DFT results

| crystal | system | functional | remark | Ga 1s binding energy shift without final-state effects, relative to the Ga average in the defect-free film [eV] | ΔE_B(Ga 1s, initial state) with respect to the same site in the defect-free cell [eV] |
|---|---|---|---|---|---|
| low-density amorphous structure of InGaZnO4 at 5.53 grams per cubic centimetre | Ga atom (bonded to 5 O; 3.28 Å from the defect) at an O vacancy holding one H (charge +1; as H on metal; the missing O was bonded to 3 In and 1 Ga; nearest metals Ga at 1.9 Å, In at 2.5 Å, In at 2.5 Å, In at 2.6 Å and Ga at 3.3 Å) | r2SCAN | not checked against measurements; a learned potential made the glass; without the cell's charged background, about 0.2 eV higher per unit of positive charge; with the core hole its sign may differ | 0.32 | 0.11 |